Simulation summary

According to r²SCAN+rVV10, an isolated Cu adatom on 2 ML of pseudomorphic Ru on Ir(111) (remark: this method missed its lab check on metal adatoms; the program warned about an electronic state; the added element's arrangement is assumed) has an energy of adsorption from the free atom (negative for stable adsorption) of -3.527 eV.
According to GGA-PBEsol, a single Mo adatom on Ta(110) under 1.5% of biaxial tension (remark: the same calculation in r2SCAN+rVV10 missed its lab check on metal adatoms) has an energy of adsorption from the free atom (negative for stable adsorption) of -5.926 eV.
At the RPBE level, an aluminum adatom on ruthenium (0001) (remark: the same calculation in r2SCAN+rVV10 missed its lab check on metal adatoms) shows an energy of adsorption from the free atom (negative for stable adsorption) of -3.736 eV.
At the r²SCAN+rVV10 level, an adsorbed Cu monomer on compressively strained Ni(111) (1.5%, biaxial) (remark: this method missed its lab check on metal adatoms) shows an energy of adsorption from the free atom (negative for stable adsorption) of -3.334 eV.
At the r²SCAN+rVV10 level, a single Mo adatom on Co(0001) with Au in a quarter of its top layer (remark: this method missed its lab check on metal adatoms; functionals disagree on its spin; the added element's arrangement is assumed) shows an energy of adsorption from the free atom (negative for stable adsorption) of -3.717 eV.
According to r²SCAN+rVV10, a single Mn adatom on bare θ-TaN(0001), ending in Ta (remark: this method missed its lab check on metal adatoms; the program warned about an electronic state; the slab's magnetism may be an artefact) has an energy of adsorption from the free atom (negative for stable adsorption) of -3.607 eV.
At the r²SCAN+rVV10 level, a lone Rh adatom on an Bi-doped Rh(111) surface (1/4 of top-layer sites substituted) (remark: this method missed its lab check on metal adatoms; the slab's magnetism may be an artefact; the added element's arrangement is assumed) shows an energy of adsorption from the free atom (negative for stable adsorption) of -3.943 eV.
At the GGA-PBEsol level, an iridium adatom on tungsten (100) (remark: the same calculation in r2SCAN+rVV10 missed its lab check on metal adatoms) shows an energy of adsorption from the free atom (negative for stable adsorption) of -9.048 eV.
According to RPBE, a silver adatom on molybdenum (110) (remark: the same calculation in r2SCAN+rVV10 missed its lab check on metal adatoms) has an energy of adsorption from the free atom (negative for stable adsorption) of -2.242 eV.
According to RPBE, a lone Cu adatom on Cu(100) precovered with 0.25 ML of I (remark: the same calculation in r2SCAN+rVV10 missed its lab check on metal adatoms; the added element's arrangement is assumed) has an energy of adsorption from the free atom (negative for stable adsorption) of -2.450 eV.
At the rev-vdW-DF2 level, a single magnesium adatom on the clean (001) face of tetragonal W2N isostructural with β-Mo2N (remark: the same calculation in r2SCAN+rVV10 missed its lab check on metal adatoms; the surface is metastable, as it has a lower form) shows an energy of adsorption from the free atom (negative for stable adsorption) of -1.822 eV.
According to GGA-PBEsol, an individual hydrogen atom on otherwise adsorbate-free silicon (100) with rows of buckled dimers forming a p(2×2) structure (remark: not checked against measurements) has an energy of adsorption from the free atom (negative for stable adsorption) of -3.248 eV.